According to HSE06, hexagonal MnPd3 (P6_3/mmc) (remark: doubtful) has a spin polarisation near the Fermi level of -64.03 %.